With r2SCAN, we obtain for Fe3NiGe4 (11-20) (No. 146) a specific surface energy of 1.09 J m-2.
Calculations on Ag2HgGeTe4 (105) (No. 121) with r2SCAN+rVV10 (remark: perhaps lowered by a distortion) yield a specific surface energy of 0.40 J m-2.
Calculations on Ca2NiCoN2 (111) (No. 136) with PBEsol yield a specific surface energy of 1.47 J m-2.
Calculations on MoSi2O7 (201) (No. 5) with r2SCAN yield a specific surface energy of 0.99 J m-2.
Calculations on W4Tc (11-20) (No. 166) with r2SCAN yield a specific surface energy of 3.32 J m-2.
Calculations on NiZnP2 (01-11) (No. 164) (NM calculation) with r2SCAN yield a specific surface energy of 0.65 J m-2.
With r2SCAN+rVV10, we obtain for ScHfMnCo3 (10-17) (No. 160) a specific surface energy of 2.54 J m-2.
With r2SCAN, we obtain for the (010) surface of Pb2ReTcO6 (Imma) a specific surface energy of 0.91 J m-2.
With r2SCAN+rVV10, we obtain for NbMn2 (311) (No. 227) a specific surface energy of 2.58 J m-2.
Calculations on the (110) surface of NiTh4N4 (P4/nmm) (no spin) with r2SCAN yield a specific surface energy of 1.24 J m-2.
With r2SCAN, we obtain for LiBeGe14Bi (311) (No. 216) a specific surface energy of 0.92 J m-2.
Calculations on Mn2FeGa (111) (No. 123) with r2SCAN yield a specific surface energy of 1.69 J m-2.